DFT results

Within r2SCAN+rVV10, BaAu2SnS4 [C2221] (evaluated at temperature T = 600 K) is found to have a lattice thermal conductivity of 0.64 W/m·K, a phonon thermal conductivity of the isotopically pure crystal of 0.65 W/m·K, a lattice thermal conductivity at a grain size of 100 nm of 0.54 W/m·K, a lattice component of thermal diffusivity of 0.40 mm²/s, an isochoric volumetric heat capacity of 1.61 MJ/(m³ K) and a heat-capacity-weighted anharmonic phonon linewidth as a percentage of frequency of 5.7.